Within HSE06, the (110) facet of CoNi4 (I4/m) (7.8 Å slab) is found to have a vacuum work function of 4.13 eV.
The (11-20) surface of Au (Fm-3m) (10.3 Å film) was studied in TM, where its vacuum work function equals 4.93 eV. When Au (Fm-3m) is measured, the work function is 5.1 eV (approximate).